Computed values

RbBr3 (R-3m) / r²SCAN+rVV10 / net magnetic moment: 0.00 μB/atom
Ba2As3P4Br (P21/m) / r²SCAN+rVV10 / net magnetic moment: 0.00 μB/atom
IrSn3As3 (Cm) / r²SCAN+rVV10 / net magnetic moment: 0.00 μB/atom
Ba3Al4Ge4 (Immm) / r2SCAN / net magnetic moment: 0.00 μB/atom